Calculated properties

L12 CuPd₃; GGA-PBE; ΔH_f -0.07 eV atom⁻¹
KF (space group F-43m); r2SCANh; computed band gap 6.71 eV; vs observed: KF (rock salt, Fm-3m): band gap = 10.8 eV (mostly low-temperature values)
zinc telluride (ZnTe) (space group Pa3̄); GGA-PBE; crystal density 5.89 g cm⁻³; energy relative to competing phases 115 meV/atom; crystal binding energy relative to isolated atoms 2.12 eV atom⁻¹; vs observed: ZnTe (F-43m): cohesive energy = 2.28 eV per atom (heats of formation); ZnTe (zincblende, F-43m): density = 5.639 g/cm³
potassium calcium scandium sulfide (K₂CaSc₂S₅) (space group R3m); r2SCAN+rVV10 (remark: the crystal is unstable); energy to release solid elemental sulfur 3.58 eV per S atom
ReK₂I₂Cl₄ (space group I4/m); r2SCAN+rVV10; total magnetic moment per atom 0.00 μ_B/atom
yttrium manganese iron oxide (YMnFeO₄) (space group C2/m); r²SCAN; energy gain of the most stable spin configuration, collinear or otherwise, over ferromagnetic alignment 199 meV per magnetic atom
thorium pyrophosphate (ThP₂O₇) (space group R3̄m); r²SCAN; crystal density 3.50 g cm⁻³; energy relative to competing phases 25 meV/atom; crystal binding energy relative to isolated atoms 6.20 eV atom⁻¹; vs observed: ThP2O7 (α, cubic, Pa-3): density = 4.06 g/cm³ (powder)
strontium indium tantalum oxide (Sr₂InTaO₆) (space group I4/m); GGA-PBE; total magnetic moment per atom 0.00 μ_B/atom
rubidium potassium thallium fluoride (Rb₂KTlF₆) (space group Fm3̄m); r²SCAN; V/N 20.0 Å^3/atom
Cs3MnO3 (space group P-1); r²SCAN; ΔH_f -1.62 eV atom⁻¹
ordered Na₀.₈Li₀.₂I (space group Immm); r2SCAN+rVV10; ΔH_f -1.44 eV atom⁻¹
cesium uranium selenide (CsU₂Se₆) (space group Immm); r2SCAN+rVV10 (remark: the magnetic order is undecided); maximum local magnetic moment 1.95 Bohr magnetons; magnetization 0.17 T; magnitude of the spin polarization at the Fermi level 48 %; energy change from FM to the most stable non-FM ordering 0.0 meV per magnetic atom